At the r2SCAN + T-matrix and Boltzmann transport level, an In(Ga) center in zinc-blende GaP (F4̄3m) (neutral point defects, number density 1·10²⁰ cm⁻³) (remark: this method missed its lab check) shows an average phonon-defect scattering rate at 0.5 THz due to force-constant changes only of 0.0010 ns⁻¹, an average phonon-defect scattering rate at 1 THz due to force-constant changes only of 0.018 ns⁻¹, an average phonon-defect scattering rate at 1.5 THz due to force-constant changes only of 0.13 ns⁻¹, an average phonon-defect scattering rate at 2 THz due to force-constant changes only of 0.96 ns⁻¹ and an average phonon-defect scattering rate at 3 THz due to force-constant changes only of 20 ns⁻¹. According to r2SCAN + T-matrix and Boltzmann transport, a Ni(Mg) center in B1 MgO (defect conc. 1E20/cm³, zero charge, 2 unpaired e⁻) (remark: this method missed its lab check; leaves out scattering by the defect's spin or reorientation) has an average phonon-defect scattering rate at 2 THz due to force-constant changes only of 0.018 ns⁻¹, an average phonon-defect scattering rate at 3 THz due to force-constant changes only of 0.091 ns⁻¹, an average phonon-defect scattering rate at 4 THz due to force-constant changes only of 0.28 ns⁻¹, an average phonon-defect scattering rate at 6 THz due to force-constant changes only of 1.3 ns⁻¹, an average phonon-defect scattering rate at 8 THz due to force-constant changes only of 7.1 ns⁻¹ and an average phonon-defect scattering rate at 12 THz due to force-constant changes only of 16 ns⁻¹.